Computed values

DFT-r2SCAN run on X1-LSO, 600 K finished: phononic part of the thermal conductivity = 2.1 W/(m K), lattice thermal conductivity κ_l in the absence of isotopic disorder = 2.1 W/(m K), κ_L at 100 nm grain size = 1.8 W/(m K), lattice thermal diffusivity α_L = 0.69 mm²/s, constant-volume heat capacity = 3.08 MJ/(m³ K), anharmonic phonon line width in % of frequency (heat-capacity-weighted average) = 4.1
DFT-r2SCAN run on Y2CSe [R3m], at 300 K finished: a-axis phonon thermal conductivity κ_ph = 10 W/(m K), lattice contribution to the b-axis thermal conductivity = 10 W/(m K), c-axis lattice thermal conductivity = 8.1 W/(m K)